Q: What does r²SCAN give for F on N's site with added H near the interface of Al2O3 on GaN(0001) (6.2 Å into the GaN from interface 1, the Ga face, (0001), of GaN against Al2O3) (remark: one site in one model; one charge is only metastable; its depth differs with its charge; the same calculation in HSE06 missed its lab check)?
A: The defect transition level (+2/+1) above EV of GaN is -0.46 eV.

Q: What does r²SCAN give for carbon on the nitrogen site near the interface of SiO2 on polar-face GaN (3.9 Å into the GaN from interface 1, the Ga face, (0001), of GaN against SiO2) (remark: one site in one model; the same calculation in HSE06 missed its lab check)?
A: The defect transition level (0/-1) above EV of GaN is 0.49 eV.

Task: estimate the r²SCAN result for interstitial O near the interface of HfO2 on GaN(0001) (3.3 Å into the GaN from interface 1, the Ga face, (0001), of GaN against HfO2, bonded to 4 Ga at charge +2, bonded to 2 Ga + 1 N at charge 0) (remark: one site in one model; includes a wider rearrangement of the stack; the defect moves or rebonds away from this site; the same calculation in HSE06 missed its lab check).
Answer: defect transition level (+2/+1) above EV of GaN 0.92 eV and defect transition level (+1/0) above EV of GaN 0.95 eV

Q: What does HISS give for a Ga dangling bond (backed by three N) with added S near the interface of Si3N4 on the polar faces of GaN (0.6 Å into the GaN from interface 1, the Ga face, (0001), of GaN against Si3N4) (remark: one site in one model; a metastable level in HSE06; a lower structure may be missing; the passivant also bonds to other atoms; its rebonding leaves an atom further out short of a bond; the same calculation in HSE06 missed its lab check)?
A: The defect transition level (+1/0) above EV of GaN is 2.49 eV.

Q: What does HISS give for Si on Ga's site with added H near the interface of pseudomorphic Al0.25Ga0.75N on GaN(0001) (4.2 Å into the Al0.25Ga0.75N from interface 1, the Ga face, (0001), of GaN against Al0.25Ga0.75N) (remark: one site in one model; a metastable level in HSE06; the passivant doesn't stay bonded at the defect; the same calculation in HSE06 missed its lab check)?
A: The defect transition level (+1/0) above EV of GaN is 1.87 eV.

Task: estimate the r²SCAN result for near-interface Ga vacancy in a pseudomorphic Al0.5Ga0.5N/GaN(0001) heterostructure (6.2 Å into the GaN from interface 1, the Ga face, (0001), of GaN against Al0.5Ga0.5N, at a site bonded to 4 N) (remark: one site in one model; the defect moves or rebonds away from this site; the same calculation in HSE06 missed its lab check).
Answer: defect transition level (+3/0) above EV of GaN 0.13 eV